harmonic transition-state theory on r²SCAN+rVV10//rev-vdW-DF2 run on reaction Ru(C6H6)(chd)* → Ru(cyclo[CCHCHCHCHCH])(chd)* + H* on Ru(10-15), chd: 1,3-cyclohexadiene (remark: the same calculation in rev-vdW-DF2 missed its lab check on barriers; an adsorbate's ring lies on the surface, and has nearly left its metal) finished: log10 of the rate constant of the forward reaction in s⁻¹ at 200 °C = 11.6, log10 of the rate constant of the forward reaction in s⁻¹ at 300 °C = 11.9, log10 of the rate constant of the forward reaction in s⁻¹ at 400 °C = 12.1, log₁₀(k_−1/s⁻¹), reverse step, per site with θ = 1 for each reacting adsorbate, T = 300 °C = -7.0
harmonic transition-state theory on optB88-vdW//rev-vdW-DF2 run on decomposition of adsorbed CHCHO to adsorbed HCO and adsorbed CH on the Rh(100) surface (remark: the same calculation in rev-vdW-DF2 missed its lab check on barriers) finished: log10 of the rate constant of the forward reaction in s⁻¹ at 200 °C = 1.2, log10 of the rate constant of the forward reaction in s⁻¹ at 300 °C = 3.4, log10 of the rate constant of the forward reaction in s⁻¹ at 400 °C = 4.9, log₁₀(k_−1/s⁻¹), reverse step, per site with θ = 1 for each reacting adsorbate, T = 300 °C = -2.6